Calculated properties

Q: What does hybrid DFT (HSE06) give for Li on Ga's site next to interstitial Li in wurtzite GaN (P63mc) (charge +1, spin 1, about Cs symmetry, nucleus: N with 4 Ga at 1.93 to 1.95 Å, 2.98 Å from the atom with the most spin, mean of 2 alike)?
A: The principal ¹⁴N hyperfine value (smallest in size) is 0.31 MHz, the principal ¹⁴N hyperfine value (middle in size) is 0.35 MHz, the principal ¹⁴N hyperfine value (largest in size) is 5.18 MHz and the core-polarization part of the isotropic ¹⁴N hyperfine coupling is -1.58 MHz.